crystal; method; remark; Ru vacancy migration energy along [3-1-20] [eV]; Ru vacancy migration energy along [-15-40] [eV]; self-interstitial migration barrier along [3-1-20] (Ru) [eV]; self-interstitial migration barrier along [-15-40] (Ru) [eV]
Ru self-diffusion along the Σ7 (0001) twist grain boundary in hcp Ru; PBEsol; the same calculation in r2SCAN missed its lab check; 1.66; 1.66; 0.44; 0.44